Calculated properties

At the r2SCAN meta-GGA level, SrInRuO5 [P212121] shows an energy gain of the FM state over the most stable alternative spin configuration of -40 meV per magnetic atom.
At the r2SCAN meta-GGA level, Co4Rh4IrBe3 [P4/mmm] shows an energy gain of the FM state over the most stable alternative spin configuration of -7 meV per magnetic atom.
According to r2SCAN+U, SrCa3Cr4O8 [P4/mmm] has an energy gain of the FM state over the most stable alternative spin configuration of -343 meV per magnetic atom.
At the r2SCAN meta-GGA level, MnZn2As2 [P-3m1] shows an energy gain of the FM state over the most stable alternative spin configuration of -30 meV per magnetic atom.
According to r2SCAN+U+rVV10, FeBr2 [Pnma] has an energy gain of the FM state over the most stable alternative spin configuration of -21 meV per magnetic atom.
At the r2SCAN meta-GGA level, ε-Fe2N [P-31m] (remark: the magnetic order is undecided) shows an energy gain of the FM state over the most stable alternative spin configuration of -15 meV per magnetic atom.
At the r2SCAN+U level, CaFeScO4 [P21/c] shows an energy gain of the FM state over the most stable alternative spin configuration of -50 meV per magnetic atom.
According to r2SCAN+U+rVV10, BiNi2TiO6 [R3] has an energy gain of the FM state over the most stable alternative spin configuration of -11 meV per magnetic atom.